Simulation summary

Lu12CoTa3O28 (space group C2) by PBE0 (remark: the magnetic order is undecided) → largest atomic magnetic moment 0.79 μB, saturation magnetisation μ_0M_s 0.04 T
YNb2O5N(301) slab (space group Pnma) by DFT (r2SCAN) → specific surface energy 1.13 J m-2
Y7Pt3 (space group P63mc), V_{Pt}⁰ defect, Pt-rich by DFT (r2SCAN) → ΔEf 3.32 eV
Mg2ZrCu(100) slab (space group I4/mmm) by DFT (r2SCAN) → WF 3.59 eV